Simulation summary

| Formula | Case | Method | Remark | C_Q(¹⁷O) [MHz] | Quadrupolar asymmetry parameter η$_Q$ |
|---|---|---|---|---|---|
| amorphous form of InGaZnO$_4$ | O atom (bonded to 2 In and 1 Ga; 2.73 Å from the defect) at interstitial H (charge -1; as H on metal; nearest metals In at 1.9 Å, In at 2.0 Å, Ga at 3.2 Å, Ga at 3.3 Å and Ga at 3.4 Å) | DFT (r2SCAN) | such values missed their lab check; a learned potential made the glass; usually not the lowest form at this charge; includes a lasting rearrangement of the glass | 5.88 | 0.48 |